Q: What does r²SCAN give for cubic Hf-Pd-Ga compound Hf4Pd7Ga6 (Im-3m)?
A: The wavelength of the reflectance dip is 570 nm and the reflectivity at the bottom of the spectral dip is 42 %.

Q: What does r²SCAN+rVV10 give for monoclinic La4GeP2Se (P2/m)?
A: The second-order elastic constant C11 is 126 GPa, the second-order elastic constant C12 is 39.0 GPa, the second-order elastic constant C13 is 50.0 GPa, the second-order elastic constant C22 is 120 GPa, the second-order elastic constant C23 is 53.9 GPa and the second-order elastic constant C33 is 112 GPa.

Q: What does r²SCAN+rVV10 give for monoclinic radium nickel antimonide (Ra2NiSb2) (C2/m)?
A: The Drude plasma frequency is 1.89 eV, the square root of the mean-square Fermi velocity is 2.59 ×10⁵ m/s, the ρ·λ is 41.1 ×10⁻¹⁶ Ω m², the smallest principal plasma frequency is 0.75 eV, the largest principal value of ω_p is 2.91 eV and the resistivity scaling figure of merit ρλ for the best axis is 20.9 ×10⁻¹⁶ Ω m².

Q: What does r²SCAN+rVV10 give for orthorhombic strontium calcium arsenide (Sr5CaAs4) (Immm)?
A: The ε_1 at 633 nm is 9.9 and the absorptive part ε_2 of the complex permittivity for 633 nm light is 2.6.

Task: estimate the r²SCAN result for tetragonal La-Pt-Al-Sn compound La2Pt3AlSn4 (P-4m2).
Answer: DOS(E_F) 0.35 per eV per atom

Q: What does r²SCAN give for orthorhombic zirconium rhodium arsenide (Zr2Rh5As) (Pbam)?
A: The CIE 1976 lightness is 79, the a* coordinate in CIELAB color space is -1, the CIELAB b* (+ yellow, − blue) is 2 and the C* is 2.

Q: What does r²SCAN give for cubic PtSbSe (P2_13)?
A: The G is 40.3 GPa, the modulus of elasticity is 107 GPa, the Poisson's ratio ν is 0.33, the ρ_calc is 10.1 g/cm3, the bulk modulus under hydrostatic loading is 107 GPa and the universal anisotropy index A^U is 0.10.

Task: estimate the HSE result for CsAuBr6 (P-1).
Answer: calculated minimum direct energy gap 2.28 eV, calculated E_g (with SOC) 2.05 eV and calculated smallest same-k valence-to-conduction gap with SOC 2.24 eV

Q: What does r²SCAN give for tetragonal yttrium ruthenium fluoride (Y2RuF2) (I4/mmm)?
A: The interband part of Im ε(ω) at a photon energy of 0.5 eV is 1.8, the interband part of Im ε(ω) at a photon energy of 0.75 eV is 2.3, the interband part of Im ε(ω) at a photon energy of 1 eV is 8.5, the interband part of Im ε(ω) at a photon energy of 1.25 eV is 17, the interband part of Im ε(ω) at a photon energy of 1.5 eV is 15 and the interband part of Im ε(ω) at a photon energy of 2 eV is 10.

Task: estimate the r²SCAN result for orthorhombic rubidium lithium tin oxide (Rb2Li14Sn3O14) (Immm).
Answer: volume 11 Å³/atom

Task: estimate the r²SCAN result for rhombohedral tin vanadium sulfide (SnVS2) (R-3m).
Answer: Sn 5s PDOS at E_F (states/eV/Sn atom) 0.12, Sn 5p PDOS at E_F (states/eV/Sn atom) 0.35, V 3d PDOS at E_F (states/eV/V atom) 0.99 and S 3p PDOS at E_F (states/eV/S atom) 0.23

Q: What does r²SCAN give for SrAg3In (Imma)?
A: The size of the In NMR quadrupolar coupling C_Q is 152 MHz and the highest nuclear quadrupole resonance frequency of indium is 24.9 MHz.

Q: What does r²SCAN+rVV10 give for tetragonal CuTl2I2Cl2 (I4/mmm)?
A: The magnitude of the spin contribution to the copper magnetic moment in the presence of SOC is 0.46 μB and the total spin magnetic moment with spin-orbit coupling is 0.94 μB per formula unit.

Q: What does r²SCAN+U+rVV10 give for orthorhombic cesium cobalt oxide (Cs3CoO3) (Cmcm)?
A: The m*_DOS (electrons) is 19 m0, the N_c at 300 K is 2e+21 cm⁻³, the ΔE to next CB (same spin) is 0.00 eV, the effective mass of holes is 39 m0, the density-of-states mass m_d* for holes is 15 m0 and the effective density of states at the valence band edge at 300 K is 1.5e+21 cm⁻³.

Task: estimate the r²SCAN result for BaPt2Ga4 (Immm).
Answer: Fermi-level DOS including spin-orbit effects 0.33 per eV per atom

Task: estimate the r²SCAN result for monoclinic Mg3PN (P2_1/m).
Answer: hole effective mass along the c axis 0.63 m0, hole mass along the b-axis 1.1 m0 and effective hole mass m_h along the reciprocal axis a* 6.2 m0

Q: What does r²SCAN give for hexagonal Sm-Cu-Sn compound SmCuSn (P6_3mc)?
A: The 5p-projected electron count per Sn site in the occupied bands is 3.2 and the centre of gravity of the occupied Sn 5p states with respect to the Fermi energy is -2.49 eV.

Task: estimate the r²SCAN result for orthorhombic zirconium cobalt selenide (Zr7Co2Se2) (Imm2).
Answer: log-log slope of magnetic moment versus volume 25.5 and bulk modulus under hydrostatic loading 116 GPa

Q: What does r²SCAN give for monoclinic scandium tantalum carbide (ScTa5C6) (C2/m)?
A: The interband part of Im ε(ω) at a photon energy of 0.5 eV is 78, the interband part of Im ε(ω) at a photon energy of 0.75 eV is 40, the interband part of Im ε(ω) at a photon energy of 1 eV is 18, the interband part of Im ε(ω) at a photon energy of 1.25 eV is 12, the interband part of Im ε(ω) at a photon energy of 1.5 eV is 9.8 and the interband part of Im ε(ω) at a photon energy of 2 eV is 6.7.

Task: estimate the r²SCAN+rVV10 result for monoclinic La6Sb3P2Se (C2/m).
Answer: second-order elastic constant C44 65.5 GPa, second-order elastic constant C55 31.8 GPa, second-order elastic constant C66 29.5 GPa, second-order elastic constant C15 17.1 GPa, second-order elastic constant C25 -9.2 GPa and second-order elastic constant C35 -7.7 GPa

Q: What does HSE give for orthorhombic tantalum oxide (Ta3O8) (Pmma)?
A: The magnitude of the largest O magnetic moment within atomic spheres is 0.35 μB.

Q: What does HSE give for triclinic potassium lanthanum vanadium sulfide (KLaVS4) (P-1)?
A: The magnitude of the largest V magnetic moment within atomic spheres is 0.88 μB.

Task: estimate the r²SCAN result for monoclinic La-Ni-Zn compound La3Ni4Zn2 (C2/m).
Answer: ρλ product along the least favorable axis 27.1 ×10⁻¹⁶ Ω m²

Q: What does r²SCAN give for Hf3Pt2Al4 (C2/m)?
A: The minimum platinum–aluminum bond distance d_min is 2.52 Å, the minimum hafnium–platinum bond distance d_min is 2.79 Å and the minimum hafnium–aluminum bond distance d_min is 2.84 Å.

Task: estimate the r²SCAN result for CaLa2Ir (R-3m).
Answer: wavelength of the reflectance dip 440 nm and reflectivity at the bottom of the spectral dip 29 %

Task: estimate the r²SCAN result for tetragonal silver copper vanadium oxide (AgCuVO4) (I-4).
Answer: convex hull distance ΔE_hull 59 meV per atom, cohesive energy (E_coh) 4.74 eV per atom and ρ_calc 4.94 g/cm3

Task: estimate the r²SCAN+rVV10 result for Sc6Sb5Te (C2/m).
Answer: minimum scandium–antimony bond distance d_min 2.88 Å and minimum scandium–tellurium bond distance d_min 2.97 Å

Q: What does r²SCAN give for ZrNb(PO4)3 (R3c)?
A: The m_e* is 3.60 m0.

Q: What does r²SCAN+rVV10 shifted to the HSE06 gap give for C10H6N2O4 (C2/c)?
A: The refractive index (589 nm, 14° from c) is 1.63, the refractive index n at 32° from [100] (λ = 589 nm) is 2.03 and the refractive index n_b at 589 nm is 2.12.

Task: estimate the r²SCAN+U result for Rb2FeO4 (Pnma).
Answer: main component V_zz of the EFG tensor at Fe 0.25 ×10²¹ V/m² and asymmetry parameter of the electric field gradient at Fe 0.49

Task: estimate the r²SCAN result for orthorhombic PtCuAsSe2 (Cmc2_1).
Answer: main component V_zz of the EFG tensor at Cu 1.75 ×10²¹ V/m², asymmetry parameter of the electric field gradient at Cu 0.74, size of the Cu NMR quadrupolar coupling C_Q 9.34 MHz, highest nuclear quadrupole resonance frequency of copper 5.07 MHz, main component V_zz of the EFG tensor at As 15.6 ×10²¹ V/m² and asymmetry parameter of the electric field gradient at As 0.05

Task: estimate the r²SCAN+rVV10 result for C12H14BrCuN2 (P-1).
Answer: main component V_zz of the EFG tensor at Cu 14.2 ×10²¹ V/m², asymmetry parameter of the electric field gradient at Cu 0.40, size of the Cu NMR quadrupolar coupling C_Q 75.7 MHz, highest nuclear quadrupole resonance frequency of copper 38.8 MHz, main component V_zz of the EFG tensor at Br 11.1 ×10²¹ V/m² and asymmetry parameter of the electric field gradient at Br 0.24